Computed values

| Formula | Space group | System | Theory | Remark | Result |
|---|---|---|---|---|---|
| AlN | - | defect pair of Al-site Ge and a N vacancy, charge -1, spin 1/2, about Cs symmetry, nucleus: Al with 3 N at 1.92 to 1.96 Å, 2.77 Å from the atom with the most spin, mean of 2 alike | r2SCAN on HSE06 geometries | this charge is never the stable one; the isotropic part lacks core polarization | isotropic ²⁷Al hyperfine coupling a 298 MHz; axial ²⁷Al hyperfine coupling b (A∥ = a + 2b) 18.5 MHz |
| Mg at the coincidence-site interface formed by Cu(111) and wurtzite-type AlN(0001) with Al termination | - | 1 solute per 0.72 nm², 13:9 surface unit cell match, twist angle 13.9°, AlN strain -2.2% and -2.2% | PBEsol | not checked against measurements; an idealized interface, with no sites tried inside the AlN | segregation energy from a substitutional site in bulk Cu (negative if bound) (most stable site) -0.10 eV |
| AlAs | - | defect pair of As-site C and H in an interstitial position, charge 0, C3v symmetry, local vibrational mode: the 8th highest of 9, mostly of atoms other than the defect's H and C, in a phonon gap | r2SCAN | its lab check passed, but had no case like this | harmonic wavenumber 290 cm-1 |
| Ir(111) surface with a 1/4 ML (2×2) oxygen overlayer in fcc hollow sites | - | C atom (in C3CoNO4; bonded to O, and to O and Ir of the surface) of reacted Co(CO)3(NO) (split into C2CoNO3 (on Ir) and CO (on Ir and O)), θ = 0.98 nm⁻² | r2SCAN ΔSCF on r2SCAN+rVV10 geometries | not checked against measurements; other products may be lower | core-level C 1s binding-energy shift (relative to C bonded to O and Co in gaseous Co(CO)3(NO), after adding the adsorbate-free surface's work function) -1.61 eV; initial-state part of the C 1s shift (relative to C bonded to O and Co in gaseous Co(CO)3(NO), after adding the adsorbate-free surface's work function) 1.29 eV; final-state (screening) part of the C 1s shift (relative to C bonded to O and Co in gaseous Co(CO)3(NO), after adding the adsorbate-free surface's work function) -2.90 eV |
| amorphous In-Ga oxide (In:Ga = 2:1) | - | Ga atom (bonded to 5 O at 1.91 to 2.01 Å), defect-free, quenched sample 7 | r2SCAN | such values missed their lab check; a learned potential made the glass | quadrupole coupling C_Q of ⁷¹Ga 24.1 MHz; field-gradient asymmetry η 0.27 |
| [TiO(C2H3O2)2(OH)2]²⁻ anion in water | - | distorted octahedral, singlet, ligand bound by 3 carboxyl O; ligand, in any protonation state: acetate | B3LYP-D4/C-PCM with no outer waters | - | highest harmonic wavenumber 3791 cm-1 |
| SiO2(101) surface (α-cristobalite) bearing 4.9 OH/nm² as single silanols | - | reaction O-Hf(NEtMe)3* + AcOH → O-Hf(NEtMe)2(OAc)* + HNEtMe (co-reactant's ligand exchange; following O-H* + Hf(NEtMe)4 → O-Hf(NEtMe)3* + HNEtMe; the grafted Hf is bonded to one O and one OH of the surface), A = 1.63 nm² per surface cell | r2SCAN+rVV10 | the saddle may be that of another motion | Hf-O distance at the transition state (a bond that the reaction forms) 3.37 Å; lower bound on the transition state's imaginary frequency 42 cm-1 |
| MoH2Cp2 adsorbed on Si-terminated tetragonal MoSi2(112) precovered with 3.6 N(CH3)2 per nm² | - | in-plane cell area 1.65 nm² | optB88-vdW//rev-vdW-DF2 | the same calculation in rev-vdW-DF2 missed its lab check on clean surfaces | adsorption energy (negative if bound) -0.69 eV |
| F⁻-induced Si–Ge bond scission in the SiGe model cluster Si(GeH3)(OH)2-GeH3 in water | - | no further explicit waters, etchant at 1 mol/L, associative path | DLPNO-CCSD(T)/CBS//B3LYP-D4 plus ωB97M-V/SMD solvation | this method missed its lab check; with so few waters the barrier may be far off; ωB97M-V's barriers for Ge and SiGe are far above those from measured etch rates | Gibbs energy barrier at 25 °C (largest rise from the reactants or any minimum reached first) 21.9 kJ/mol; log10 of the Eyring rate per bond in s⁻¹ (25 °C, 1 mol/L of etchant) 8.9 |
| monoclinic Ga2O3 | - | Ga-site Sr, Ga site, CN = 6 (O), d_avg = 2.00 Å, M = 1 μB (q = 0), 0 μB (q = -1) | HSE06 | the same atoms are lower as another defect | transition level above valence band (0/-1) 0.92 eV; transition level below conduction band (0/-1) 3.29 eV |
| a-TiSi2O6 | - | reaction Si-O + H2O → Si-OH + H-O of one molecule with one Si-O bond, attack at Si 4-fold coordinated by O, leaving O linked to 1 Si and 1 Ti with a 140° bond angle, one 1.64 Å bond chosen for low product energy | r2SCAN+rVV10 | a learned potential made the glass; other bonds change too | zero-point correction to the energy of the molecule beside the bond before it reacts (relative to the free gas and the empty glass) 0.13 eV |
| antipolar orthorhombic HfO2 (Pbca) with Y substituting 12.5% of cation sites and 3.12% compensating O-site vacancies, dopants ordered plane by plane into adjacent cation planes perpendicular to the polar phase's c axis | - | Hf28Y4O62 supercell, zero stress | r2SCAN+rVV10 | - | effective coordination number of Y 6.7; mean bond length of Y 2.299 Å; effective coordination number of Hf 6.6; mean bond length of Hf 2.127 Å; effective coordination number of O 3.4; mean bond length of O 2.139 Å |
| gas-phase abstraction Ti(CH3)2Cp2 + O → Ti(CH2)(CH3)Cp2 + OH | - | - | PW6B95-D3(BJ)//ωB97X-D3(BJ) | the same calculation in ωB97M-V missed its lab check on activation energies | activation enthalpy at 298 K (from separated reactants, triplet path) -19.0 kJ/mol |
| a-GaZnO (Ga:Zn = 2:1) | - | O atom (neighbours Ga at 1.83 Å (which has 4 O), Ga at 1.86 Å (4 O), Zn at 1.89 Å (4 O)), quenched sample no. 5, free of defects, convolved with a 1 eV broadening function, energies calibrated on the observed peak of ZnO | r2SCAN with a full core hole | such values missed their lab check; a learned potential made the glass | onset of the O K-edge absorption (where the cross-section reaches 0.25 Mb) 533.03 eV; centroid of the O K-edge absorption (over 528 to 548 eV) 538.73 eV; peak energy of the O K-edge absorption (1st of 3 peaks) 534.9 eV; peak energy of the O K-edge absorption (2nd of 3 peaks) 537.2 eV; peak energy of the O K-edge absorption (3rd of 3 peaks) 543.8 eV |
| amorphous InGaZnO4 cooled from the melt at 3 K/ps | - | O atom (bonded to 1 In, 1 Ga and 1 Zn; 2.60 Å from the defect) at an O vacancy with one H 3.7 Å away (charge -1; as H on metal; the missing O was bonded to 1 In, 1 Ga and 2 Zn; the metals nearest to the vacant site are Ga at 1.2 Å, Ga at 1.7 Å, Ga at 2.8 Å, Zn at 3.0 Å and In at 3.3 Å) | LAK on r2SCAN geometries | such values missed their lab check; a learned potential made the glass; it may ionize in a larger cell; metals trap two of the electrons, and in HSE06 such forms are almost never as stable as charge +1; the sign means little, as η is near 1 | quadrupole coupling C_Q of ¹⁷O -4.23 MHz |
| Ge | - | defect pair of a S substitutional and F in an interstitial position, spin magnetic moments of 1 and 0 μB in charge states 0 and -1, respectively | DD-r2SCAN | one charge is never the lowest (negative U); it has rearranged away from the named sites; one vibration describes it poorly; such values missed their lab check | Huang Rhys factor (charge 0, from the geometry of charge -1) 43; effective phonon energy (charge 0, along the 0/-1 configuration coordinate) 10 meV; effective phonon energy (charge -1, along the 0/-1 configuration coordinate) 15 meV; emission width at 0 K (hole capture at charge -1) 0.11 eV |
| Al2Cu | I4/mcm, tetragonal | freestanding 1.12-nm-thick (101)-oriented thin film, 18 atomic layers thick, terminated on each side by Al 0.34 Å above the next Cu plane before relaxation, ordered top-side O adsorption at 4.3×10¹⁴ atoms/cm², [010] transport at 300 K | PBEsol on rescaled r2SCAN geometries | not checked against measurements | ballistic conductance per width (Fermi level shifted by -0.2 eV) 6.86 G₀/nm; ballistic conductance per width (Fermi level shifted by -0.1 eV) 7.34 G₀/nm; ballistic conductance per width (Fermi level shifted by +0.1 eV) 7.42 G₀/nm; ballistic conductance per width (Fermi level shifted by +0.2 eV) 7.17 G₀/nm |
| WO3 | P21/c, monoclinic | O-site As, 4e site, 2 × W at avg. 1.91 Å, all Δμ = 0 vs. the pure elements | rev-vdW-DF2 with HSE06 band edges | a lower state may be missing; an unsure finite-size correction; not checked against measurements | formation energy with Fermi level in mid gap -1.31 eV; most stable charge with Fermi level in mid gap 7 e |
| alpha-Al2O3 | - | defect pair of Al-site Hf and O-site N, charge -1, spin 1/2, about C1 symmetry, nucleus: Hf with 1 N at 2.05 Å and 5 O at 2.06 to 2.21 Å, part of the defect and with the most spin | r2SCAN on HSE06 geometries | - | net spin on the atom (in its Voronoi cell) 0.626 electrons |
| the reactant complex of the gas-phase protolysis TiCp(OH)Cl2 + H2O → TiCp(OH)2Cl + HCl | - | singlet | ωB97X-D3(BJ) | - | H-Cl distance (bond that the reaction forms) 2.72 Å; H-Cl Mayer bond order (bond that the reaction forms) 0.03 |
| reaction Rh(C2H4)2(Cp)* → Rh(C2H4)2* + (Cp)* on Rh(211) precovered with 7.9 NH per nm² | - | in-plane cell area 1.78 nm² | r2SCAN+rVV10//rev-vdW-DF2 | the same calculation in rev-vdW-DF2 missed its lab check on clean surfaces' barriers; the slab's lower magnetic state isn't used | activation barrier from the adsorbed reactant 0.62 eV |
| β-Si3N4(0001) with 6.0 NH2 and 6.0 NH per nm² | - | etch step (*N)2(*NH)SiF + HF(g) → (*N)2SiF2···*NH2 (HF adding across the Si-N back bond (to *NH); biaxially strained by +4%), 1.62 nm² cell | r2SCAN+rVV10 | not checked against measurements | adsorption energy before reaction (negative if bound) -0.82 eV |
| monoclinic HfO2 | P21/c | Zr on Hf's site next to interstitial O, charge +1, spin 1/2, about C1 symmetry, nucleus: Hf with 8 O at 2.04 to 2.78 Å, 2.78 Å from the atom with the most spin | PBEsol on HSE06 geometries | this charge is never the stable one | net spin on the atom (in its Voronoi cell) 0.001 electrons |
| gaseous ZrCl4(NHMe2) | - | name: tetrachloro(dimethylamine)zirconium | binary-encounter-Bethe (BEB) theory on G0W0 levels//ωB97X-D3(BJ) | not checked against measurements | electron-impact ionization rate coefficient (Maxwellian electrons, kT = 2 eV) 4.8e-16 m³/s; electron-impact ionization rate coefficient (Maxwellian electrons, kT = 3 eV) 4.7e-15 m³/s; electron-impact ionization rate coefficient (Maxwellian electrons, kT = 5 eV) 3.4e-14 m³/s; electron-impact ionization rate coefficient (Maxwellian electrons, kT = 10 eV) 1.8e-13 m³/s |
| amorphous HfO2 on an amorphous InGa3Zn2O8 substrate | - | O atom (bonded to 1 Ga at 1.98 Å and 3 Hf at 2.19 to 2.35 Å; 2.2 Å from the defect's centre; 1.4 Å into the amorphous HfO2 from the interface) at an O vacancy (charge +2; 2.0 Å into the amorphous HfO2 from the interface) in a stack | HSE06 | one small model of the interface | intrinsic-atomic-orbital (IAO) charge of O (ground state) -0.81 e |
| a-InZnO (In:Zn = 2:1) | - | Zn atom (bonded to 4 O at 1.94 to 2.03 Å), defect-free quenched configuration #8 | r2SCAN | such values missed their lab check; a learned potential made the glass | quadrupole coupling C_Q of ⁶⁷Zn -21.5 MHz; field-gradient asymmetry η 0.26 |
| bare rutile SnO2(110) | - | ordered monolayer of the thiol C7H8S (R-SH → RS* + H*, R = benzyl, H* on a surface anion), 4.66 molecules per nm², 2 per cell | rev-vdW-DF2 | not checked against measurements; sensitive to the slab's thickness | reaction energy per molecule (from the uncoated surface and the gas, negative if favourable) -1.64 eV; reaction energy per area (from the uncoated surface and the gas, negative if favourable) -7.6 eV/nm² |
| rhombohedral AlLaO3 | - | La-site Ca, lowest-energy configuration for each charge state | HSE06 | rough, as the host's stress is far from linear; not checked against measurements | relaxation volume (charge +1, Fermi level at the valence band top) -1.2 Å³; relaxation volume (charge +1, Fermi level at the conduction band bottom) -2.7 Å³ |
| clean Si(001)-(2×1) with its surface layer replaced by P | - | neutral Te atom on Si's site, A = 2.36 nm² per surface cell | r2SCAN+rVV10 | this method missed its lab check; includes a rearrangement of the surface | segregation energy from the ninth atomic layer to the fourth atomic layer (between the dimer rows) (negative if favourable) -0.34 eV |
| CH3OH(ad) → CH3O(ad) + H(ad) on EtCp/Mo(110) (EtCp precoverage 2.3 × 10¹⁴ cm⁻²) | - | in-plane cell area 1.75 nm² | r2SCAN+rVV10//rev-vdW-DF2 | the same calculation in rev-vdW-DF2 missed its lab check on clean surfaces' barriers; it binds differently on the clean surface; the clean surface's cell may differ in width | energy of the transition state less that on the clean surface, both relative to the gas 0.51 eV |
| H loss from H2O* to give OH* and H* on the Si-terminated (112) facet of tetragonal-phase WSi2 already carrying 14.5 O adatoms per nm² | - | in-plane cell area 1.24 nm² | r2SCAN+rVV10//rev-vdW-DF2 | the same calculation in rev-vdW-DF2 missed its lab check on clean surfaces' barriers; the surface itself rearranges; the layer rearranges into a higher form than its reference, and a lower one may exist; the layer has a lower arrangement that the search missed; may include a further rebuilding of the surface; only an estimate, as no saddle converged | activation barrier from the adsorbed reactant 1.23 eV |
| the aqueous cleavage of the Si-Si bond of Si(SiH3)(OH)2-SiH3 (a cluster model of silicon) by HF2⁻ | - | 1 further explicit water, etchant at 1 mol/L, associative path | ωB97M-V/SMD//B3LYP-D4 | this method missed its lab check; with so few waters the barrier may be far off | Gibbs energy barrier at 25 °C (largest rise from the reactants or any minimum reached first) 51.7 kJ/mol; log10 of the Eyring rate per bond in s⁻¹ (25 °C, 1 mol/L of etchant) 3.7; log10 of the second-order Eyring rate constant per bond in L mol⁻¹ s⁻¹ (25 °C, dilute limit) 3.7 |